Computed values

[DFT (r2SCAN)] YCoSi2(010) surface (P2_1/m, no. 11): surface energy per unit area = 1.54 J/m^2
[r²SCAN+rVV10] TiMoCo2Ge2(100) surface (P-42c, no. 112), without spin polarization (remark: may be polar): surface energy per unit area = 2.94 J/m^2